rhombohedral Sb2Te3, As dopant on a Te site (As_Te), at the 6c position, 3 × Sb at ⟨d⟩ = 3.00 Å / r²SCAN+rVV10 / Bader charge of the As atom in charge state -1: -0.42 e